Calculated properties

Zr6TiIn (space group P4/mmm)
functional: r2SCAN meta-GGA
distance between the nearest zirconium and titanium atoms: 3.13 Å
shortest Zr–Zr distance: 3.13 Å
distance between the nearest zirconium and indium atoms: 3.14 Å

Tb2Ni3B6 (space group Cmmm)
functional: r2SCAN meta-GGA
elastic constant C11: 360 GPa
elastic constant C12: 117 GPa
elastic constant C13: 114 GPa
elastic constant C22: 418 GPa
elastic constant C23: 92.7 GPa
elastic constant C33: 354 GPa

ZnPd₃Sr₄ (space group Pmm2)
functional: r2SCAN meta-GGA
small-sphere absorption in water over the 400–700 nm range: 28 μm²/μm³
small-sphere absorption in water over the 700–1350 nm range: 8.7 μm²/μm³

BiSb₃Se₆ (space group P2₁/m)
functional: r2SCAN+rVV10
elastic constant C44: 3.2 GPa
elastic constant C55: 9.1 GPa
elastic constant C66: 22.1 GPa
elastic constant C15: 5.9 GPa
elastic constant C25: 4.1 GPa
elastic constant C35: -1.9 GPa

C₁₄H₁₄F₂N₂NiO₁₀S₂ (space group P1̄)
functional: r2SCAN+rVV10
mean net atomic charge of N from Bader analysis: -1.50 e
mean net atomic charge of H from Bader analysis: 0.42 e
mean net atomic charge of Ni from Bader analysis: 1.34 e
mean net atomic charge of C from Bader analysis: 0.27 e
mean net atomic charge of O from Bader analysis: -1.28 e
mean net atomic charge of S from Bader analysis: 3.14 e

ZrHfAs (space group Pnma)
functional: r2SCAN meta-GGA
Bader volume averaged over Hf sites: 18.0 Å^3
Bader volume averaged over Zr sites: 17.1 Å^3
Bader volume averaged over As sites: 23.6 Å^3

C₁₆H₂₈N₆O₁₈P₄Zn₂ (space group P1̄)
functional: HSE06 hybrid DFT
computed band gap E_g: 5.4 eV

Ta4CS5 (space group C2/m)
functional: r2SCAN meta-GGA
density of states at the Fermi energy: 0.16 per eV per atom

Y₂S₆O₂₁ (space group P1̄)
functional: r2SCAN meta-GGA
formation energy per atom: -1.9 eV/atom

GdCeH₂Cl₄ (space group P6̄m2)
functional: r2SCAN+rVV10 shifted to the HSE06 gap
static index of refraction (electronic only): 1.81
ε_inf: 3.28
real refractive index (589 nm): 1.83
Δn(λ → ∞): 0.108
589 nm birefringence: 0.117
Abbe no.: 51

LaSbF8 (space group P21/m), 121Sb Mössbauer spectrum
functional: r2SCAN meta-GGA
Sb isomer shift relative to InSb: 10.07 mm/s
Sb quadrupole coupling constant: 2.63 mm/s
principal component of the electric field gradient at the antimony site: -6.00 ×10²¹ V/m²
(V_xx − V_yy)/V_zz at the Sb site: 0.30

Np₂BaS₄ (space group Cmcm)
functional: HSE06 hybrid DFT
computed band gap E_g: 0.4 eV

Zr(H₂PO₄)(PO₄)·2H₂O (space group P2₁)
functional: r2SCAN+rVV10 shifted to the HSE06 gap
static index of refraction (electronic only): 1.57
ε_inf: 2.46
real refractive index (589 nm): 1.58
Δn(λ → ∞): 0.023
589 nm birefringence: 0.025
Abbe no.: 57

C12H22Br2 (space group C2/c)
functional: HSE06 hybrid DFT
computed band gap E_g: 3.6 eV

MgZn(SO4)2 (space group P21/c)
functional: r2SCAN meta-GGA
first-order pressure coefficient of the electronic gap: 85.3 meV/GPa
computed derivative of the band gap with respect to ln V: -6.09 eV
computed dE_g^dir/d ln V: -7.59 eV
bulk modulus (K): 71.4 GPa

ZrPr₂Se₅ (space group Pnma)
functional: r2SCAN meta-GGA
distance between the nearest zirconium and selenium atoms: 2.67 Å
distance between the nearest praseodymium and selenium atoms: 3.04 Å